rubidium tetrachlorocuprate (space group Cmce, #64) by vdW-DF2 => c33 27.3 GPa, c44 12.1 GPa, c66 4.4 GPa
CeAl2 (space group Fd-3m) by rev-vdW-DF2 => c33 158 GPa, c44 40.6 GPa, c66 40.6 GPa
sinoite (disilicon dinitride oxide) by revPBE+D3 => c33 301 GPa, c44 132 GPa, c66 71.0 GPa
gadolinium iron borate (space group R32, #155) by RPBE => c33 175 GPa, c44 37.2 GPa, c66 57.7 GPa